Simulation summary

- manganese oxide MnO2 (Pa-3, cubic), no spin: PBE (remark: doubtful: it includes the strain energy of another functional's geometry) energy relative to the FM-initialized state 671.0 meV per Mn atom
- Mn3PtZn4 intermetallic (Cmmm, orthorhombic), no spin: PBE (remark: doubtful: it includes the strain energy of another functional's geometry) energy relative to the FM-initialized state 535.7 meV per Mn atom
- BaYMn2O5 (P4/mmm), no spin: LDA (remark: doubtful: it includes the strain energy of another functional's geometry) energy relative to the FM-initialized state 661.0 meV per Mn atom
- pyrochlore Mn2Y2O7, no spin: PBEsol energy relative to the FM-initialized state 1207 meV per Mn atom
- cadmium manganese oxide CdMn2O3 (C2/m, monoclinic), no spin: AM05 (remark: doubtful: it includes the strain energy of another functional's geometry) energy relative to the FM-initialized state 443.5 meV per Mn atom
- Cu3Au-type Zn3Mn, spins alternating (110) planes: PBEsol (remark: doubtful: it includes the strain energy of another functional's geometry) energy relative to the FM-initialized state -4.46 meV per Mn atom
- MnCdSeTe (R3m, rhombohedral), spins alternating (10-11) planes: PBE (remark: doubtful: it includes the strain energy of another functional's geometry) energy relative to the FM-initialized state -44.35 meV per Mn atom
- ScMn6Sn6 (P6/mmm), spins alternating (10-11) planes: optB86b-vdW (remark: doubtful: it includes the strain energy of another functional's geometry) energy relative to the FM-initialized state 158.3 meV per Mn atom
- half-Heusler PdMnSb (F-43m, cubic), spins alternating (111) planes: AM05 (remark: doubtful: it includes the strain energy of another functional's geometry) energy relative to the FM-initialized state 170.2 meV per Mn atom
- Mn2YGeC (Cmcm, orthorhombic), no spin: optB86b-vdW (remark: doubtful: it includes the strain energy of another functional's geometry) energy relative to the FM-initialized state 80.76 meV per Mn atom
- mercury manganese telluride HgMn3Te4 (P-3m1, trigonal), no spin: PBE (remark: doubtful) energy relative to the FM-initialized state 510.9 meV per Mn atom
- Mn2AgAl (P4/mmm), no spin: r2SCAN (remark: doubtful: it includes the strain energy of another functional's geometry) energy relative to the FM-initialized state 1215 meV per Mn atom
- CaMn2Pb2 intermetallic (I4/mmm, tetragonal), spins alternating (001) planes: LDA (VWN) (remark: doubtful: it includes the strain energy of another functional's geometry) energy relative to the FM-initialized state -40.53 meV per Mn atom
- Mn2Pt2GaBi intermetallic (R3m, rhombohedral), no spin: PBEsol (remark: doubtful: it includes the strain energy of another functional's geometry) energy relative to the FM-initialized state 1418 meV per Mn atom
- MnSeO4 (Cmcm), no spin: MS2 (remark: doubtful: it includes the strain energy of another functional's geometry) energy relative to the FM-initialized state 590.6 meV per Mn atom
- α-MnSO4, no spin: AM05 energy relative to the FM-initialized state 2236 meV per Mn atom